Formula & Space group & Case & Theory & Result & expt. \\
\hline
Ba$_{2}$HoInTe$_{5}$ & #36 & - & r2SCAN+rVV10 & density 6.07 g/cm³; energy above competing phases -8 meV/atom & - \\
Al$_{4}$Sb$_{2}$Te$_{3}$ & #44 & - & r2SCAN+rVV10 & density 4.39 g/cm³; energy above competing phases 7 meV/atom; cohesive energy 3.51 eV/atom & - \\
K2GdBr5 & Pnma, No. 62 & - & r2SCAN & density 4.15 g/cm³; energy above competing phases -37 meV/atom; cohesive energy 3.65 eV/atom & - \\
Sr$_{8}$ScV$_{3}$O$_{16}$ & #2 & - & r2SCAN+U & density 5.06 g/cm³; energy above competing phases 16 meV/atom & - \\
Ag3BeGaSnO6 & P-6c2 & no spin & r2SCAN & density 7.16 g/cm³; cohesive energy 4.30 eV/atom & - \\
TaO & P-62m & - & r2SCAN & density 14.05 g/cm³; energy above competing phases 601 meV/atom; cohesive energy 6.98 eV/atom; states at Fermi level 0.64 per eV per atom & - \\
Li$_{7}$BiS$_{2}$ & #12 & - & r2SCAN+rVV10 & density 3.16 g/cm³; energy above competing phases 78 meV/atom; cohesive energy 3.08 eV/atom & - \\
CaLaGe$_{3}$ & #63 & - & PBEsol & density 5.59 g/cm³; states at Fermi level 0.44 per eV per atom & - \\
gallium(II) sulfide & #12 & - & r2SCAN+rVV10 & density 3.88 g/cm³; energy above competing phases 36 meV/atom; cohesive energy 3.79 eV/atom & GaS (hexagonal, P63/mmc): density = 3.75 g/cm³ \\
Ca$_{3}$InP$_{3}$ & #62 & - & r2SCAN & density 3.22 g/cm³; energy above competing phases -15 meV/atom; cohesive energy 3.85 eV/atom & density = 3.25 g/cm³ (orthorhombic, X-ray density) \\
YCu$_{3}$S$_{3}$ & #148 & - & r2SCAN & density 5.10 g/cm³; energy above competing phases -3 meV/atom; cohesive energy 4.54 eV/atom & YCu3S3 (trigonal, P-3): density = 4.9 g/cm³ (X-ray) \\
Ca$_{3}$NiP$_{2}$ & #62 & - & r2SCAN & density 3.11 g/cm³; energy above competing phases 34 meV/atom; cohesive energy 4.02 eV/atom; states at Fermi level 0.12 per eV per atom & - \\
YHf$_{3}$Sb$_{2}$ & #129 & - & r2SCAN & density 10.20 g/cm³; energy above competing phases 98 meV/atom; cohesive energy 5.38 eV/atom; states at Fermi level 0.86 per eV per atom & - \\
Sr$_{2}$MgPt$_{2}$ & #71 & - & r2SCAN & density 7.94 g/cm³; energy above competing phases 9 meV/atom; cohesive energy 4.16 eV/atom; states at Fermi level 0.44 per eV per atom & - \\
rock-salt TaC & Fm-3m & - & PBEsol & density 14.65 g/cm³; energy above competing phases -21 meV/atom; states at Fermi level 0.31 per eV per atom & density = 14.48 g/cm³ (theoretical density) \\
V3Mo2B12 & P6/mmm & - & r2SCAN & density 5.79 g/cm³; cohesive energy 6.35 eV/atom; states at Fermi level 0.312 per eV per atom & - \\
GeOsSe & #14 & - & r2SCAN+rVV10 & density 10.93 g/cm³; energy above competing phases 18 meV/atom; cohesive energy 5.28 eV/atom & - \\
Mg8Nb7O23(SO4)N & Pm & - & r2SCANh & density 3.78 g/cm³; energy above competing phases 125 meV/atom & - \\
Sc$_{3}$V$_{2}$Si$_{3}$ & #193 & - & r2SCAN & density 4.00 g/cm³; energy above competing phases 25 meV/atom; cohesive energy 5.15 eV/atom; states at Fermi level 0.29 per eV per atom & - \\
Si$_{3}$C$_{2}$S$_{2}$ & #115 & - & r2SCAN+rVV10 & density 2.82 g/cm³; energy above competing phases 88 meV/atom; cohesive energy 5.57 eV/atom & - \\
K6Sc3Sb7Se18 & P-31m & no spin & r2SCAN+rVV10 & density 4.68 g/cm³; cohesive energy 3.54 eV/atom & - \\
Li2CaMgAl2N4 & P-1 & - & r2SCAN & density 2.91 g/cm³; energy above competing phases 34 meV/atom; cohesive energy 4.48 eV/atom & - \\
Zn7Al2Ge7As16 & P-4 & no spin & HSE06 & density 5.04 g/cm³ & - \\
Bi$_{2}$In$_{3}$OF$_{13}$ & #2 & - & r2SCAN+rVV10 & density 6.99 g/cm³; energy above competing phases 60 meV/atom; cohesive energy 4.08 eV/atom & - \\